NpHgK2O6 (space group C2/m, No. 12); r2SCAN meta-GGA; calculated band gap with SOC 0.00 eV
Sc2Cu4ZnGa3 (space group P-4m2); r2SCAN meta-GGA; formation energy per atom -0.33 eV per atom
Al3Cu2PdZr2Hf (space group Amm2, No. 38); r2SCAN meta-GGA; unscreened Drude plasma energy 2.68 eV; lowest principal unscreened plasma frequency 1.95 eV; lowest-energy plasmon 15.78 eV; solar absorptance α_s (opaque) 44 %; luminous transmittance of a 10 nm thick film 24 %; spectral width of the indefinite-permittivity range 0.00 eV
Cu3NiS4 (space group I-42m); r2SCAN with spin–orbit coupling; orbital moment per Ni atom (M ∥ c) 0.067 μB; μ_orb of Ni (spins ∥ [110]) 0.068 μB
Nb2S (space group P4/nmm); r2SCAN+rVV10; per-atom electron population of the occupied Nb(4d) states 4.2; E_F-referenced center of mass of the occupied Nb 4d partial DOS -2.45 eV; per-atom electron population of the occupied S(3p) states 4.4; E_F-referenced center of mass of the occupied S 3p partial DOS -5.41 eV
Ga6Pd5Y3 (space group Pmmn, No. 59); r2SCAN meta-GGA; per-atom electron population of the occupied Ga(4p) states 2.2; E_F-referenced center of mass of the occupied Ga 4p partial DOS -3.05 eV
SnHgSe (space group R3m, No. 160); r2SCAN+rVV10 shifted to the HSE06 gap; n_o(589 nm) 3.79; index of refraction along c at a wavelength of 589 nm 4.18
Sn3Zn2Ba3 (space group Cmcm, No. 63); r2SCAN meta-GGA; ε_2 at 3 eV excluding the intraband (Drude) term 11; ε_2 at 5 eV excluding the intraband (Drude) term 6.5
Cu4Na3S4 (space group Pbam, No. 55); r2SCAN meta-GGA; ε_1 at 633 nm 5.3; ε_2 at 633 nm 0.56
PbS3O10 (space group Pbcn, No. 60); r2SCAN meta-GGA; compression modulus 28 GPa
BiLi4Rb2Sb (space group Pmm2, No. 25); r2SCAN+rVV10 shifted to the HSE06 gap; refractive index along the a axis at 589 nm 2.98; refractive index n along [010] at λ = 589 nm 3.07; index of refraction along c at a wavelength of 589 nm 3.35
Sr3InTi2O9 (space group P-3m1); r2SCAN meta-GGA; unscreened plasma frequency 1.52 eV; √⟨v_F²⟩ 1.98 ×10⁵ m/s; resistivity–mean free path product (ρλ) 45.0 ×10⁻¹⁶ Ω m²; minimum unscreened plasma frequency 1.37 eV; largest intraband plasma frequency 1.59 eV; resistivity scaling figure of merit ρλ for the best axis 41.6 ×10⁻¹⁶ Ω m²
C4H2Cl2O3 (space group P-1, No. 2); r2SCAN+rVV10; hull distance 232 meV/atom; cohesion energy 4.81 eV per atom; mass density 1.98 g/cm3
grossite Al4CaO7; r2SCAN with spin–orbit coupling; magnitude of the valence-band spin splitting 0.00 meV; valence-band spin-splitting strength α_v 0.00 eV Å; energy separation of the spin-split conduction bands 0.00 meV; SOC-induced spin-splitting parameter α (conduction band) 0.00 eV Å
Sn3In4MgBa2 (space group P-4m2, No. 115); r2SCAN meta-GGA; formation energy per atom -0.43 eV per atom
Ga2Cu2ScLa (space group P-3m1, No. 164); r2SCAN meta-GGA; electric field gradient V_zz at Ga 7.22 ×10²¹ V/m²; quadrupole asymmetry parameter for gallium 0.00; magnitude of e²qQ/h at the Ga site 29.9 MHz; highest ν_NQR(Ga) 14.9 MHz
Pt2Ti (space group Cmcm, No. 63); r2SCAN meta-GGA; σ_abs/V for a small spherical nanoparticle in water at λ = 400–700 nm 7.1 μm²/μm³; σ_abs/V for a small spherical nanoparticle in water at λ = 700–1350 nm 4.3 μm²/μm³
Ru3GdB2 (space group P6/mmm, No. 191); r2SCAN meta-GGA; mean Bader atomic volume of gadolinium 15.7 Å^3; mean Bader atomic volume of ruthenium 15.8 Å^3; mean Bader atomic volume of boron 8.0 Å^3
WCrAl2 (space group F-43m); r2SCAN meta-GGA; Fermi-level density of states g(E_F) in the presence of SOC 0.09 per eV per atom; cohesive energy per atom with spin-orbit coupling (SOC) 4.57 eV per atom
C3H7KN8O4 (space group P-1, No. 2); HSE06 hybrid DFT; calculated lowest direct bandgap 4.29 eV; calculated band gap with SOC 4.29 eV
IrLa4TeSe2 (space group P2/m, No. 10); r2SCAN+rVV10; σ_abs/V for a small spherical nanoparticle in water at λ = 400–700 nm 8.8 μm²/μm³; σ_abs/V for a small spherical nanoparticle in water at λ = 700–1350 nm 12 μm²/μm³
CuPtZr4 (space group Cmmm, No. 65); r2SCAN meta-GGA; mean Bader effective charge Q_B of Pt -2.09 e; mean Bader effective charge Q_B of Cu -1.00 e
CaZn2(OH)6·2H2O (space group P21/c, No. 14); r2SCAN meta-GGA; first-order pressure coefficient of the electronic gap 59.7 meV/GPa; calculated dE_g/d ln V -2.00 eV; calculated direct band gap deformation potential ∂E_g,dir/∂ln V -2.00 eV; bulk modulus under hydrostatic loading 33.5 GPa
Ti3YBa2O8 (space group P4/mmm, No. 123); r2SCAN+U; resistivity–mean free path product along the worst axis 272 ×10⁻¹⁶ Ω m²